At the r2SCAN+rVV10 level, ScAgTe2 (P3m1, No. 156) shows a net magnetic moment of 0.00 μB per atom.
At the r2SCAN level, TiBiY4Te4 (I4/m, No. 87) (wavelength: 633, thickness: 10) shows a mean ε2 of the transitions between bands from 800 to 2500 nm of 26.9.